Relaxed structures from a DFT study of O2 adsorbed on Rh(211) precovered with 1.7 acac per nm²

They can include metastable forms and reference structures, such as a clean host or a free molecule. Learned potentials proposed many of the starting structures, and made any amorphous part.

A slab (C15H21O8Rh120), relaxed in rev-vdW-DF2 with the first 60 atoms held:
164
Lattice="13.4753 0 0 -2.6951 13.2031 0 0 0 25" pbc="T T F"
Rh 6.738 0 6
Rh -0.27 1.32 6
Rh 6.199 2.641 6
Rh -0.808 3.961 6
Rh 5.66 5.281 6
Rh -1.347 6.601 6
Rh 5.121 7.922 6
Rh -1.887 9.242 6
Rh 4.582 10.562 6
Rh -2.426 11.883 6
Rh 2.156 0.44 6.778
Rh 8.624 1.76 6.778
Rh 1.617 3.081 6.778
Rh 8.085 4.401 6.778
Rh 1.078 5.721 6.778
Rh 7.546 7.042 6.778
Rh 0.539 8.362 6.778
Rh 7.007 9.682 6.778
Rh 0 11.002 6.778
Rh 6.468 12.323 6.778
Rh 11.05 0.88 7.556
Rh 4.043 2.2 7.556
Rh 10.511 3.521 7.556
Rh 3.504 4.841 7.556
Rh 9.972 6.161 7.556
Rh 2.965 7.482 7.556
Rh 9.433 8.802 7.556
Rh 2.426 10.122 7.556
Rh 8.894 11.443 7.556
Rh 1.887 12.763 7.556
Rh 0 0 8.334
Rh 6.468 1.32 8.334
Rh -0.539 2.641 8.334
Rh 5.929 3.961 8.334
Rh -1.078 5.281 8.334
Rh 5.39 6.601 8.334
Rh -1.617 7.922 8.334
Rh 4.851 9.242 8.334
Rh -2.156 10.562 8.334
Rh 4.312 11.883 8.334
Rh 8.894 0.44 9.112
Rh 1.887 1.76 9.112
Rh 8.355 3.081 9.112
Rh 1.347 4.401 9.112
Rh 7.816 5.721 9.112
Rh 0.808 7.042 9.112
Rh 7.277 8.362 9.112
Rh 0.27 9.682 9.112
Rh 6.738 11.002 9.112
Rh -0.269 12.323 9.112
Rh 4.312 0.88 9.89
Rh 10.78 2.2 9.89
Rh 3.773 3.521 9.89
Rh 10.241 4.841 9.89
Rh 3.234 6.161 9.89
Rh 9.702 7.482 9.89
Rh 2.695 8.802 9.89
Rh 9.163 10.122 9.89
Rh 2.156 11.443 9.89
Rh 8.624 12.763 9.89
Rh 13.188 1.316 10.643
Rh 6.178 2.637 10.649
Rh 12.114 6.596 10.645
Rh 11.571 9.238 10.643
Rh 4.029 13.199 10.647
Rh 12.639 3.957 10.659
Rh 5.635 5.281 10.655
Rh 5.101 7.917 10.653
Rh 4.554 10.559 10.658
Rh 11.021 11.877 10.654
Rh 2.128 0.437 11.394
Rh 8.616 1.761 11.399
Rh 1.585 3.079 11.398
Rh 8.061 4.393 11.4
Rh 1.052 5.722 11.428
Rh 7.526 7.041 11.395
Rh 0.527 8.35 11.413
Rh 6.974 9.682 11.405
Rh -0.019 10.995 11.394
Rh 6.444 12.315 11.411
Rh 11.061 0.879 12.165
Rh 4.039 2.204 12.208
Rh 10.516 3.529 12.247
Rh 3.509 4.829 12.239
Rh 9.976 6.163 12.179
Rh 2.962 7.477 12.202
Rh 9.423 8.813 12.201
Rh 2.429 10.135 12.24
Rh 1.893 12.77 12.184
Rh 8.892 11.43 12.251
Rh 6.511 1.336 12.999
Rh 12.923 2.628 13.023
Rh 5.93 3.966 13.009
Rh 12.389 5.282 13.02
Rh 5.405 6.608 13.036
Rh -1.6 7.933 12.983
Rh 4.843 9.242 13.023
Rh -2.147 10.559 13.009
Rh 4.307 11.891 13.038
Rh 10.778 13.2 13.025
Rh 8.882 0.439 13.699
Rh 1.856 1.752 13.684
Rh 8.373 3.091 13.703
Rh 1.324 4.356 13.684
Rh 7.79 5.714 13.68
Rh 7.244 8.366 13.689
Rh 0.262 9.7 13.682
Rh 6.725 11.006 13.707
Rh -0.298 12.324 13.669
Rh 0.781 7.051 13.761
Rh 4.332 0.875 14.438
Rh 9.699 7.475 14.423
Rh 10.759 2.179 14.511
Rh 3.749 3.482 14.482
Rh 10.198 4.868 14.508
Rh 3.167 6.137 14.487
Rh 2.687 8.798 14.458
Rh 9.16 10.087 14.489
Rh 2.098 11.462 14.499
Rh 8.58 12.765 14.505
O 0.25 6.787 15.809
O 11.674 0.284 16.247
O 11.411 1.646 16.245
H -1.167 9.88 16.177
H 7.179 2.644 16.301
H 6.271 4.19 16.276
H 11.593 7.563 16.312
C 10.529 7.828 16.346
C 5.086 1.018 16.432
O 10.127 5.483 16.438
O 2.757 8.402 16.419
O 1.655 11.968 16.412
C 4.011 0.047 16.5
H 6.096 0.594 16.463
C 5.019 2.458 16.517
C 0.954 6.016 16.521
C 2.41 5.987 16.5
C 9.616 6.716 16.512
C 3.247 7.18 16.513
H 5.323 7.721 16.519
C 10.248 9.257 16.485
H -0.818 12.992 16.523
O 3.922 3.15 16.557
O 9.053 9.758 16.552
H 11.16 11.198 16.617
C 6.32 3.188 16.725
H 7.569 6.117 16.695
C -2.049 10.147 16.784
H 2.851 5.124 17.009
C 2.653 0.337 17.078
H 2.427 1.41 17.063
H 0.46 4.032 17.094
H 5.005 6.046 17.087
C 4.636 7.08 17.091
H 7.867 7.846 17.098
C 8.266 6.828 17.163
C 0.242 5.061 17.432
H -0.843 5.219 17.389
H 6.488 3.298 17.811
H -1.768 10.015 17.845
H 4.616 7.452 18.13
H -0.057 13.179 18.121
H 8.37 6.547 18.226
H 0.615 5.144 18.464

A slab (C15H21O8Rh120), relaxed in rev-vdW-DF2 with the first 60 atoms held:
164
Lattice="13.4753 0 0 -2.6951 13.2031 0 0 0 25" pbc="T T F"
Rh 6.738 0 6
Rh -0.27 1.32 6
Rh 6.199 2.641 6
Rh -0.808 3.961 6
Rh 5.66 5.281 6
Rh -1.347 6.601 6
Rh 5.121 7.922 6
Rh -1.887 9.242 6
Rh 4.582 10.562 6
Rh -2.426 11.883 6
Rh 2.156 0.44 6.778
Rh 8.624 1.76 6.778
Rh 1.617 3.081 6.778
Rh 8.085 4.401 6.778
Rh 1.078 5.721 6.778
Rh 7.546 7.042 6.778
Rh 0.539 8.362 6.778
Rh 7.007 9.682 6.778
Rh 0 11.002 6.778
Rh 6.468 12.323 6.778
Rh 11.05 0.88 7.556
Rh 4.043 2.2 7.556
Rh 10.511 3.521 7.556
Rh 3.504 4.841 7.556
Rh 9.972 6.161 7.556
Rh 2.965 7.482 7.556
Rh 9.433 8.802 7.556
Rh 2.426 10.122 7.556
Rh 8.894 11.443 7.556
Rh 1.887 12.763 7.556
Rh 0 0 8.334
Rh 6.468 1.32 8.334
Rh -0.539 2.641 8.334
Rh 5.929 3.961 8.334
Rh -1.078 5.281 8.334
Rh 5.39 6.601 8.334
Rh -1.617 7.922 8.334
Rh 4.851 9.242 8.334
Rh -2.156 10.562 8.334
Rh 4.312 11.883 8.334
Rh 8.894 0.44 9.112
Rh 1.887 1.76 9.112
Rh 8.355 3.081 9.112
Rh 1.347 4.401 9.112
Rh 7.816 5.721 9.112
Rh 0.808 7.042 9.112
Rh 7.277 8.362 9.112
Rh 0.27 9.682 9.112
Rh 6.738 11.002 9.112
Rh -0.269 12.323 9.112
Rh 4.312 0.88 9.89
Rh 10.78 2.2 9.89
Rh 3.773 3.521 9.89
Rh 10.241 4.841 9.89
Rh 3.234 6.161 9.89
Rh 9.702 7.482 9.89
Rh 2.695 8.802 9.89
Rh 9.163 10.122 9.89
Rh 2.156 11.443 9.89
Rh 8.624 12.763 9.89
Rh 12.653 3.958 10.645
Rh 12.114 6.598 10.65
Rh 4.566 10.556 10.644
Rh 4.025 13.2 10.645
Rh 13.179 1.314 10.656
Rh 6.172 2.639 10.658
Rh 5.645 5.272 10.652
Rh 5.094 7.919 10.651
Rh 11.57 9.241 10.655
Rh 11.035 11.88 10.655
Rh 2.124 0.449 11.429
Rh 8.604 1.753 11.392
Rh 1.59 3.072 11.408
Rh 8.075 4.402 11.381
Rh 1.075 5.707 11.42
Rh 7.518 7.04 11.397
Rh 0.519 8.348 11.405
Rh 6.984 9.683 11.428
Rh -0.018 11.005 11.397
Rh 6.455 12.308 11.412
Rh 11.047 0.886 12.236
Rh 4.045 2.186 12.243
Rh 10.508 3.53 12.183
Rh 3.511 4.839 12.173
Rh 9.976 6.164 12.212
Rh 2.977 7.492 12.231
Rh 9.443 8.791 12.24
Rh 2.43 10.125 12.179
Rh 8.894 11.436 12.202
Rh 1.882 12.77 12.202
Rh 13.468 0.004 13.02
Rh 6.48 1.321 13.012
Rh 12.878 2.637 13.006
Rh 5.924 3.954 13.036
Rh -1.035 5.302 12.999
Rh 5.388 6.598 13.005
Rh -1.615 7.931 13.009
Rh 4.846 9.242 13.018
Rh -2.133 10.565 13.034
Rh 4.33 11.892 12.984
Rh 8.883 0.454 13.679
Rh 8.316 3.085 13.666
Rh 7.783 5.709 13.683
Rh 0.858 7.028 13.701
Rh 7.26 8.317 13.681
Rh 0.252 9.674 13.684
Rh -0.293 12.337 13.69
Rh 1.844 1.746 13.777
Rh 1.276 4.392 13.774
Rh 6.714 11.01 13.761
Rh 10.263 4.833 14.441
Rh 2.155 11.429 14.421
Rh 4.354 0.844 14.497
Rh 10.706 2.215 14.501
Rh 3.771 3.483 14.546
Rh 3.262 6.246 14.541
Rh 9.68 7.441 14.483
Rh 2.657 8.809 14.512
Rh 9.103 10.098 14.487
Rh 8.616 12.759 14.457
O 1.825 3.127 15.19
O 3.989 5.016 15.703
O 6.194 10.746 15.813
H 7.495 0.6 16.174
H -0.358 6.586 16.311
H -1.26 8.134 16.258
H 4.065 11.502 16.294
C 3.003 11.772 16.335
O 10.277 2.719 16.413
C 11.021 4.968 16.435
O 2.601 9.43 16.442
O 8.701 12.367 16.418
C 5.427 0 16.475
H 7.808 3.754 16.515
C 9.942 4.003 16.5
H 12.03 4.542 16.467
C 10.956 6.409 16.516
C 6.901 9.981 16.526
C 8.356 9.951 16.503
C 2.088 10.664 16.508
C 9.193 11.146 16.51
H -2.208 11.691 16.506
O 4.234 0.51 16.553
H 6.362 1.931 16.606
O 9.859 7.104 16.555
C -1.217 7.139 16.721
H 0.042 10.066 16.707
C 6.615 0.877 16.778
H 8.799 9.09 17.012
C 8.584 4.296 17.075
H 8.363 5.37 17.064
H 6.439 8 17.138
H 10.956 10.013 17.07
C 10.586 11.046 17.08
H 0.342 11.798 17.096
C 0.741 10.779 17.166
C 6.192 9.031 17.447
H 5.105 9.169 17.384
H 6.89 0.745 17.84
H -1.057 7.264 17.807
H 8.565 3.931 18.117
H 10.57 11.416 18.12
H 0.851 10.506 18.231
H 6.547 9.147 18.483

A slab (C15H21O8Rh120), relaxed in rev-vdW-DF2 with the first 60 atoms held:
164
Lattice="13.4753 0 0 -2.6951 13.2031 0 0 0 25" pbc="T T F"
Rh 6.738 0 6
Rh -0.27 1.32 6
Rh 6.199 2.641 6
Rh -0.808 3.961 6
Rh 5.66 5.281 6
Rh -1.347 6.601 6
Rh 5.121 7.922 6
Rh -1.887 9.242 6
Rh 4.582 10.562 6
Rh -2.426 11.883 6
Rh 2.156 0.44 6.778
Rh 8.624 1.76 6.778
Rh 1.617 3.081 6.778
Rh 8.085 4.401 6.778
Rh 1.078 5.721 6.778
Rh 7.546 7.042 6.778
Rh 0.539 8.362 6.778
Rh 7.007 9.682 6.778
Rh 0 11.002 6.778
Rh 6.468 12.323 6.778
Rh 11.05 0.88 7.556
Rh 4.043 2.2 7.556
Rh 10.511 3.521 7.556
Rh 3.504 4.841 7.556
Rh 9.972 6.161 7.556
Rh 2.965 7.482 7.556
Rh 9.433 8.802 7.556
Rh 2.426 10.122 7.556
Rh 8.894 11.443 7.556
Rh 1.887 12.763 7.556
Rh 0 0 8.334
Rh 6.468 1.32 8.334
Rh -0.539 2.641 8.334
Rh 5.929 3.961 8.334
Rh -1.078 5.281 8.334
Rh 5.39 6.601 8.334
Rh -1.617 7.922 8.334
Rh 4.851 9.242 8.334
Rh -2.156 10.562 8.334
Rh 4.312 11.883 8.334
Rh 8.894 0.44 9.112
Rh 1.887 1.76 9.112
Rh 8.355 3.081 9.112
Rh 1.347 4.401 9.112
Rh 7.816 5.721 9.112
Rh 0.808 7.042 9.112
Rh 7.277 8.362 9.112
Rh 0.27 9.682 9.112
Rh 6.738 11.002 9.112
Rh -0.269 12.323 9.112
Rh 4.312 0.88 9.89
Rh 10.78 2.2 9.89
Rh 3.773 3.521 9.89
Rh 10.241 4.841 9.89
Rh 3.234 6.161 9.89
Rh 9.702 7.482 9.89
Rh 2.695 8.802 9.89
Rh 9.163 10.122 9.89
Rh 2.156 11.443 9.89
Rh 8.624 12.763 9.89
Rh 12.655 3.956 10.646
Rh 4.568 10.556 10.644
Rh 4.027 13.198 10.643
Rh 13.178 1.315 10.657
Rh 6.175 2.639 10.655
Rh 5.644 5.276 10.653
Rh 12.113 6.594 10.65
Rh 5.1 7.917 10.659
Rh 11.564 9.239 10.653
Rh 11.029 11.876 10.652
Rh 2.124 0.438 11.399
Rh 8.606 1.752 11.394
Rh 1.587 3.075 11.419
Rh 8.067 4.398 11.39
Rh 1.073 5.707 11.427
Rh 7.524 7.039 11.397
Rh 0.519 8.351 11.395
Rh 6.98 9.681 11.428
Rh -0.02 11 11.389
Rh 6.458 12.31 11.414
Rh 11.054 0.89 12.239
Rh 4.043 2.174 12.23
Rh 10.516 3.525 12.184
Rh 3.516 4.831 12.164
Rh 9.972 6.162 12.21
Rh 2.973 7.491 12.235
Rh 9.439 8.789 12.238
Rh 2.43 10.126 12.177
Rh 8.89 11.432 12.199
Rh 1.883 12.763 12.198
Rh 6.478 1.316 13.009
Rh 12.919 2.644 13.03
Rh -1.037 5.288 12.998
Rh 5.37 6.589 13.03
Rh -1.612 7.925 13.01
Rh 4.844 9.239 13.021
Rh -2.139 10.567 13.031
Rh 4.333 11.892 12.984
Rh 10.773 13.197 13.023
Rh 5.923 3.949 13.052
Rh 8.89 0.456 13.681
Rh 1.861 1.724 13.686
Rh 8.323 3.082 13.67
Rh 7.777 5.708 13.687
Rh 0.809 7.071 13.69
Rh 7.255 8.314 13.684
Rh 0.244 9.684 13.678
Rh -0.296 12.318 13.687
Rh 1.33 4.409 13.78
Rh 6.714 11.009 13.761
Rh 3.715 3.499 14.445
Rh 10.268 4.834 14.443
Rh 2.157 11.435 14.423
Rh 4.321 0.845 14.484
Rh 10.72 2.216 14.502
Rh 3.228 6.2 14.494
Rh 9.675 7.438 14.48
Rh 2.66 8.839 14.503
Rh 9.101 10.095 14.485
Rh 8.624 12.756 14.456
O 2.138 4.056 15.705
O 6.196 10.755 15.816
O 2.649 5.348 16.133
H 7.523 0.557 16.167
H -1.147 8.09 16.219
H 4.065 11.493 16.3
C 3.005 11.771 16.341
O 10.29 2.725 16.415
H 12.069 4.523 16.446
C 11.067 4.965 16.425
H -0.275 6.527 16.366
O 2.579 9.432 16.441
O 8.717 12.357 16.416
C 5.442 0 16.473
H 6.408 1.921 16.538
C 9.975 4.014 16.503
C 11.028 6.404 16.518
O 9.945 7.119 16.548
C 8.355 9.944 16.5
C 6.9 9.989 16.532
C 2.081 10.67 16.514
C 9.201 11.132 16.504
H -2.196 11.663 16.498
O 4.257 0.526 16.552
H 7.84 3.788 16.568
C -1.135 7.113 16.724
H 0.027 10.096 16.707
C 6.641 0.87 16.752
H 8.792 9.08 17.011
C 8.633 4.326 17.108
H 8.425 5.402 17.093
H 10.957 9.985 17.054
C 10.595 11.02 17.071
H 0.349 11.821 17.107
H 6.491 8.027 17.249
C 0.736 10.798 17.171
H 5.101 9.156 17.366
C 6.188 9.064 17.477
H 6.904 0.774 17.821
H -1.001 7.284 17.807
H 10.584 11.384 18.113
H 8.633 3.968 18.152
H 0.841 10.516 18.234
H 6.493 9.263 18.516
